DFT results

Q: What does r2SCAN give for lithium metatantalate [R3c] (structure type LiNbO3, tensile axis ∥ [10-1-1], other σij = 0)?
A: The Ta-O bond length (most elongated bond of this type) under a tensile strain of 8.8% is 2.417 Å, the Ta-O bond length (most elongated bond of this type) under a tensile strain of 10% is 2.475 Å and the Ta-O bond length (most elongated bond of this type) under a tensile strain of 12.5% is 2.587 Å.